Simulation summary

formula  space group  case  method  result
Bi2Sb4Se9  -  2D sheet  HSE06  electron affinity 4.91 eV
trigonal PtSeTe  P3m1, no. 156  phosphorus substitutional on selenium (PSe), 1 in every 9 substituted  PBE  lattice parameter a 3.943 Å; unit cell dimension c 5.188 Å; avg. dopant–NN distance (3 neighbors) 2.469 Å; relative change in mean atomic volume -1.189 %